| crystal | symmetry | functional | result |
|---|---|---|---|
| Ba5Sb2P2 | Cc | PBEsol | highest zone-centre vibration of the computed cell 270.3 cm⁻¹; energy of mixing from Ba5P4 and Ba5Sb4 in the Cmce structure 30.11 meV/atom; hole mass (harmonic mean over directions) 0.524 m_e |
| ScLiTe2 | P-3m1 | r²SCAN | highest zone-centre vibration of the computed cell 306.8 cm⁻¹ |
| Li2PbGeSe2S2 | Fmm2 | HSE06 | highest zone-centre vibration of the computed cell 393.8 cm⁻¹; energy of mixing from Li2PbGeSe4 and Li2PbGeS4 in the I-42m structure 6.051 meV/atom |
| TaNbCr4 | I-4m2 | PET-OMat-S (machine-learned potential) | highest zone-centre vibration of the computed cell 397.6 cm⁻¹; energy of mixing from TaCr2 and NbCr2 in the Fd-3m structure -1.238 meV/atom |
| AlCu2Sr | C2/m | MACE-MPA-0 (machine-learned potential) | highest zone-centre vibration of the computed cell 305.5 cm⁻¹ |
| Sn2SeS | Pm | r²SCAN+rVV10 | highest zone-centre vibration of the computed cell 244.1 cm⁻¹; energy of mixing from SnS and SnSe in the P21/m structure 5.861 meV/atom |
| Al2GaInP2Sb2 | P2 | HSE06 | highest zone-centre vibration of the computed cell 382.0 cm⁻¹; energy of mixing from InAlPSb and GaAlPSb in the P2221 structure 6.463 meV/atom |
| ZnWS4 | P2/c | r²SCAN+rVV10 | highest zone-centre vibration of the computed cell 457.6 cm⁻¹ |
| Mg4K2Cs2SbAs3 | I4mm | HSE06 | highest zone-centre vibration of the computed cell 311.4 cm⁻¹; energy of mixing from CsKMg2Sb2 and CsKMg2As2 in the P4mm structure 12.24 meV/atom |
| Al2Pt2Ir | C2/m | MACE-MPA-0 (machine-learned potential) | highest zone-centre vibration of the computed cell 369.6 cm⁻¹ |
| Cd3S2Te | I-4m2 | HSE06 | highest zone-centre vibration of the computed cell 274.8 cm⁻¹ |
| PtRu | P4/mmm | MACE-MPA-0 (machine-learned potential) | highest zone-centre vibration of the computed cell 190.9 cm⁻¹ |